DFT results

beta-Si3N4 [P6_3/m], Mn at the Si position (MnSi), charge -1, spin 2, about Cs symmetry, nucleus: Si with 4 N at 1.69 to 1.74 Å, 3.04 Å from the atom with the most spin / PBEsol on HSE06 geometries / net spin on the atom (in its Voronoi cell) 0.017 electrons
elementary step C2H2* → 2CH* on the Mo(110) surface / RPBE//rev-vdW-DF2 / activation barrier from the adsorbed reactant 1.07 eV / energy of the transition state relative to the gas-phase reactant -2.34 eV
amorphous InGaZnO4 (cooled at 3 K/ps), Zn atom (bonded to 5 O; 2.36 Å from the defect) at an O vacancy holding one H (charge +1; as H on metal; the missing O was bonded to 1 In, 1 Ga and 1 Zn; nearest metals In at 1.7 Å, Ga at 2.1 Å, Zn at 2.2 Å, Zn at 2.8 Å and Ga at 3.0 Å) / r2SCAN (remark: such values missed their lab check; a learned potential made the glass) / quadrupole coupling C_Q of ⁶⁷Zn -15.4 MHz / field-gradient asymmetry η 0.76
pristine RuAl (110) facet, O atom (bonded to C, and to Ru of the surface; O-C 1.24 Å, O-surface Ru 2.17 Å; one of 3 alike) of intact adsorbed W(CO)6, at a coverage of 1.00/nm² / PBEsol ΔSCF on r2SCAN+rVV10 geometries (remark: its lab check passed, but had no case like this; at best metastable, as a reacted form is lower) / core-level O 1s binding energy (from the Fermi level, calibrated to one measured line) 531.10 eV
wurtzite AlN [P63mc], vacancy of Al next to a vacancy of N, charge +1, spin 1/2, about C1 symmetry, nucleus: Al with 4 N at 1.87 to 1.90 Å, 1.87 Å from the atom with the most spin / HSE06 / quadrupole coupling eQVzz/h of ²⁷Al 3.88 MHz / field-gradient asymmetry η 0.65 / net spin on the atom (in its Voronoi cell) -0.001 electrons / net s spin on the atom (in its PAW sphere) -0.003 electrons / net p spin on the atom (in its PAW sphere) -0.005 electrons / net d spin on the atom (in its PAW sphere) 0.004 electrons
clean Si(001)-(2×1) surface, reaction PH3(g) → PH2* + H* (dissociative adsorption; PH2 goes to the Si atom and H to the Ga atom) at the two atoms of one dimer (bare Si and bare Ga), surface supercell of 2.36 nm² / rev-vdW-DF2//r2SCAN+rVV10 (remark: r2SCAN+rVV10 missed its lab check on barriers; the adsorbed state is at another site) / activation barrier (from the adsorbed state) 1.08 eV
clean Si(001)-2×1, band of the Ge-Si stretch of SiH2 bonded to C and Ge (one mode per cell) at the reacting site after the step SiH3CH3(g) → SiH2CH3* + H* (at neighbouring atoms of two dimers in one row (bare Si and bare Ge)), 2.4 nm² cell / r2SCAN+rVV10 (remark: the product may have lower forms) / harmonic wavenumber 349 cm-1 / harmonic wavenumber with D in place of H 335 cm-1
gaseous ZrF(OH)2, name: fluorodihydroxozirconium / binary-encounter-Bethe (BEB) theory on Hartree-Fock orbitals with an ωB97M-V threshold (remark: not checked against measurements; Hartree-Fock's electronic state may differ from DFT's) / electron-impact ionization rate coefficient (Maxwellian electrons, kT = 2 eV) 5.2e-16 m³/s / electron-impact ionization rate coefficient (Maxwellian electrons, kT = 3 eV) 2.5e-15 m³/s / electron-impact ionization rate coefficient (Maxwellian electrons, kT = 5 eV) 1.2e-14 m³/s / electron-impact ionization rate coefficient (Maxwellian electrons, kT = 10 eV) 5.6e-14 m³/s
β-SiC, H interstitial (H_i), 3C structure, net charge +1, Cs-symmetric geometry / RPBE at r2SCAN's lattice / bond length H-C (at the defect) 1.124 Å
bare W(110) surface, HfI4 adsorbed on a full inhibitor layer of butanethiol (bound by BuSH → C4H9* + S* + ½ H2; 2.7 per nm²), less one molecule per cell,, at a gas pressure of 10 Pa, in a 1.48 nm² simulation cell / transition-state theory on rev-vdW-DF2//r2SCAN+rVV10 (remark: not checked against measurements; with estimated vibrations) / log10 of the equilibrium fractional coverage by the intact molecule, ignoring reactions (250 °C) 0.0
surface reaction CHCHCHCHCH* → CHCHCCHCH* + H* on the Si-terminated PtSi(011) surface (axes b < a < c) / harmonic transition-state theory on rev-vdW-DF2 (remark: this method missed its lab check on barriers) / log10 of the forward rate constant in s⁻¹ (200 °C) 4.9 / log10 of the forward rate constant in s⁻¹ (300 °C) 6.2 / log10 of the forward rate constant in s⁻¹ (400 °C) 7.1 / log10 of the backward rate constant in s⁻¹ (300 °C, per site at unit coverages) 5.9
monoclinic HfO2 [P2_1/c], O self-interstitial (O_i), net spin moment: 1 μB for charge +1, 0 μB for charge 0 / r2SCAN (remark: from an extrapolated curve; such values missed their lab check) / relaxation energy (charge +1, from the geometry of charge 0) 1.00 eV
AlMe3 adsorbed on bare rutile TiO2(110), coverage 0.87 per nm², reacted: split into AlCH3 (on O) and C2H6 (unbound), 2 Al-C bonds opened and 1 C-C bond formed / rev-vdW-DF2//r2SCAN+rVV10 (remark: not checked against measurements; depends on the slab's thickness; counts from the monomer, though the vapour can be largely dimers; other products may be lower) / reactive adsorption energy from the gas (negative if exothermic) -3.25 eV
alpha-B6O / rev-vdW-DF2 (remark: not checked against measurements) / harmonic free energy of formation at 200 °C (from α-boron and O2 gas at 1 bar) -0.653 eV/atom / harmonic free energy of formation at 300 °C (from α-boron and O2 gas at 1 bar) -0.638 eV/atom / harmonic free energy of formation at 400 °C (from α-boron and O2 gas at 1 bar) -0.623 eV/atom
amorphous Al2O3 on cubic bixbyite In2O3(001), In atom (bonded to 5 O at 2.08 to 2.25 Å; 2.5 Å from the defect's centre; 0.7 Å into the bixbyite In2O3 from the interface) at an O vacancy with added 2 F (charge 0; 0.8 Å into the amorphous Al2O3 from the interface) in a stack / PBEsol ΔSCF on HSE06 geometries (remark: atoms' shifts narrowly missed their lab check; one small model of the interface; includes a wider rearrangement of the stack) / core-level In 3d binding-energy shift (relative to the mean line inside the bixbyite In2O3 without the defect) 0.46 eV / initial-state part of the In 3d shift (relative to the mean line inside the bixbyite In2O3 without the defect) 0.35 eV / final-state (screening) part of the In 3d shift (relative to the mean line inside the bixbyite In2O3 without the defect) 0.11 eV
fragmentation of adsorbed CHCHCHCC into C2H2 and CHCC adspecies on Si-terminated NbSi2(10-12) / rev-vdW-DF2 (remark: the barrier may be far too high, as the path may not begin at the reactant's lowest pose) / C-C distance in the transition state (breaking bond) 2.24 Å / magnitude of the transition state's imaginary frequency (rigid slab) 176 cm-1 / net Bader charge on the adsorbate in the transition state -3.68 e / zero-point correction to the forward barrier -0.10 eV